{"formula": "4H-silicon carbide", "sg": "P63mc, #186", "case": "vacancy-Mg pair (V_C–Mg_Si), 4H polytype, charge +1, spin 1/2, on the hexagonal site of Si and the quasi-cubic site of C, about C1 symmetry, nucleus: C with 3 Si at 1.85 to 1.86 Å and 1 Mg at 2.21 Å, with the most spin", "xc": "HSE06", "¹³C Fermi contact term a [MHz]": 46.8, "axial component b of the carbon-13 hyperfine tensor (A∥ = a + 2b) [MHz]": 50.5, "spin density integrated over the atom's Voronoi cell [electrons]": 0.539, "local s-channel spin population (PAW-sphere projection) [electrons]": 0.016, "p-orbital spin population in the atom's PAW sphere [electrons]": 0.284}